Formula  Symmetry  System  Functional  Remark  Result
KNaSe (potassium sodium selenide)  P4/nmm, #129  -  MS2  doubtful: it includes the strain energy of another functional's geometry  formation energy -1.2 eV/atom
Pu-Pt-In compound Pu₂Pt₂In  P4/mbm, #127  -  PBEsol+SOC  not the ground state  theoretical band gap 0.0 eV
Co-Pt-Cu compound CoPt₂Cu  P4/mmm, #123  -  SevenNet-0 (machine-learned potential)  -  lowest optical phonon at the zone centre (negative if imaginary) 59.71 cm⁻¹
In2Ga5P7  R3m  -  MACE-MPA-0 (machine-learned potential)  -  formation energy -0.3 eV/atom
CuAgAl₂S₂Te₂  P1, #1  P1 ordering, 58% unlike pairs  DFT-r2SCAN  -  energy relative to the P1 order with 67% unlike pairs 16.55 meV/atom
TiWRu₂Si₄ (titanium tungsten ruthenium silicide)  P2/m, #10  -  DFT-PBEsol  -  density of states within about 0.2 eV of the Fermi level 0.524 states/eV per atom
Ir-Ni-Co-Cu compound IrNiCoCu  P3m1, #156  -  SevenNet-l3i5 (machine-learned potential)  without LO-TO splitting  highest zone-center phonon 382 cm-1
calcium tungstate  I4₁/a, #88  -  LMBJ  -  theoretical band gap 5.2 eV